With ωB97M-V//ωB97X-D3(BJ), we obtain for the gas-phase F-loss channel [PF3]⁺ → [PF2]⁺ + F (remark: not checked against measurements) a dissociation energy at 0 K of 2.98 eV.
With transition-state theory on optB88-vdW//r2SCAN+rVV10, we obtain for the reaction O-H* + Ru(tmm)(CO)3 → O-Ru(CO)3(tmm·H)* (Ru(tmm)(CO)3 = tricarbonyl(trimethylenemethane)ruthenium) at a full inhibitor layer of 3-hexyne (bound by hexyne + H* → C6H11*; 3.0 per nm²), less one molecule per cell, on hydroxylated monoclinic ZrO2(-111), with 4.5 bridging OH per nm² (1.33 nm² cell, gas at 10 Pa) (remark: not checked against measurements; the reference layer relaxed to a lower form; with estimated vibrations) an activation energy for reaction out of the adsorbed state from the Arrhenius equation at 250 °C of 1.35 eV, a common logarithm of the forward reaction rate coefficient (per second, from the adsorbed state) at 250 °C of 0.1, a log10 of the reverse rate constant in s⁻¹ at 250 °C of 2.1 and a log10 of the forward rate per site in s⁻¹ at 250 °C, ignoring the reverse reaction of -7.2.
With HSE06 ΔSCF on r2SCAN geometries, we obtain for a Zn atom (with a share of the trapped electrons; neighbours O at 1.94, 2.00 and 2.36 Å; nearest metal Ga at 2.42 Å; 1.54 Å from the defect) at an O vacancy (charge 0; the missing O was bonded to 1 Ga and 3 Zn; nearest metals Ga at 1.5 Å, Zn at 1.5 Å, Zn at 2.6 Å, Zn at 2.7 Å and Ga at 3.6 Å) in amorphous InGaZnO4 (a-InGaZnO4) (remark: not checked against measurements; a learned potential made the glass) a Zn 2p core-level shift (CLS) from the mean Zn binding energy in the pristine film of 0.43 eV.
Calculations on one impact of a neutral 50 eV Ar atom on clean Si(100)-p(2×2) with buckled dimers (incident along the normal, aimed at a point 0.1 Å from the middle of the widest gap between the top atoms, on a line that passes 2.00 Å from Si 1.4 Å below the top and 0.10 Å from Si 2.7 Å below the top, slab at 0 K) with r2SCAN molecular dynamics (remark: the slab is thin for this impact; one trajectory, not a mean) yield a maximum argon penetration past the outermost surface atom (negative if short of it) of 3.80 Å.